Q: What does GGA-PBEsol give for CaTiTa3V2Co2Ru4Sb7 (R3m, #160)?
A: The formation energy from the elements is -0.41 eV atom⁻¹.

Q: What does Boltzmann equation in r2SCAN give for LuMgGaO4 (R3m, #160) (temperature: 300)?
A: The directionally averaged lattice thermal conductivity κL at 300 K from the r2SCAN phonon BTE is 15.86 W/m-K, the κ_lat along the lowest-conductivity axis (T = 300 K, r²SCAN) is 14.5 W/m-K, the ratio of κL in the most conductive direction to that in the least conductive at 300 K (Boltzmann transport, r²SCAN) is 1.14, the average phonon linewidth-to-frequency ratio at 300 K from the Boltzmann transport equation with r2SCAN is 2.34 % and the fractional contribution of intermode tunnelling to κph at T = 300 K from the phonon Boltzmann equation in r2SCAN is 1.78 %.

Q: What does r²SCAN give for TlAgS (Pbca)?
A: The net magnetization is 0.00 μB per atom.

Task: estimate the r²SCAN result for KNa5(O2)3 (Amm2, #38).
Answer: net magnetization 0.00 μB per atom

Task: estimate the r²SCAN result for Tb3Pd4As4 (Immm, #71) (remark: 4f moments left out).
Answer: net magnetization 0.00 μB per atom

Q: What does PBEsol+DMFT at 600 K with no U on the anions give for K2NiF5 (P4/mmm) (double counting: following, kelvin: 600)?
A: The minimum of the magnetic-ion character at the VBM and at the CBM (DMFT, 0 if gapless or if the gap is set by a wide band) is 0.00 %.

Q: What does r²SCAN give for LuCuAsO (P4/nmm, #129)?
A: The difference in reflectivity between polarization directions at a wavelength of 555 nm is 11 points.

Task: estimate the at 0 K, PBEsol result for Al8Ti3N12 (P31m, #157).
Answer: max. clamped EO coefficient rij 19.05 pm/V, maximum clamped electro-optic figure of merit n³r 383.0 pm/V and maximum clamped n³r/ε (ε along the applied field) 6.00 pm/V

Task: estimate the HSE result for Zn4In2As3I5 (Amm2, #38).
Answer: assured Fermi surface complexity factor for electrons from HSE06 0.9, assured HSE06 electron DOS effective mass 0.18 m₀, minimum direct CB1–CB2 splitting near the CBM (HSE06, up to 5 eV) 0.93 eV and average effective mass of the heavier carrier (HSE06) 0.61 m₀

Task: estimate the HSE result for GaAl3P4 (P-43m, #215).
Answer: calculated energy band gap 2.31 eV

Task: estimate the phonons at Γ and the response to a field (r2SCAN) result for CdZnGe2As4 (I-4, #82).
Answer: static relative permittivity supplied to AMSET 16.6 and effective phonon energy for polar optical scattering 29 meV

Task: estimate the r2SCAN+rVV10 result for SrCuTeF (P4/nmm, #129).
Answer: formation energy from the elements -2.14 eV atom⁻¹

Q: What does r2SCAN+rVV10 give for the NbNOF6 (2-1-13) surface (R3, #146) (remark: perhaps lowered by a distortion)?
A: The γ_surf is 0.20 J m-2.

Q: What does PBEsol, from the optical spectrum give for L10 TaIr (wavelength: 1000, thickness: 10)?
A: The Drude plasma energy ħω_p is 7.69 eV.

Q: What does r²SCAN give for CsBa5Ru2H12OF (P4/m, #83)?
A: The theoretical density is 5.34 g/cc and the cohesive energy is 3.51 eV atom⁻¹.

Q: What does r²SCAN give for AsP (P3m1, #156)?
A: The bulk modulus is 24 GPa.